a-InGaZnO4 at a low density of 5.53 g/cm³, Ga atom (bonded to 5 O at 1.85 to 2.05 Å), pristine, quenched model 1 by HSE06 on r2SCAN geometries (remark: such values missed their lab check; a learned potential made the glass) => quadrupole interaction constant C_Q of the ⁷¹Ga nucleus -19.4 MHz